| compound | case | method | remark | passivation reaction energy (negative if exothermic) exchanging atoms with α-rhombohedral B and Si (Fermi level at mid-gap of 4H-SiC) [eV] |
|---|---|---|---|---|
| Si dangling bond (backed by three C) with B in place of the Si near the interface of SiO2 on the polar faces of 4H-SiC (model 3) | 0.7 Å deep in 4H-SiC, interface 1, Si-face (0001) 4H-SiC/SiO2 | DFT (r2SCAN) | one site in one model; not checked against measurements | -0.34 |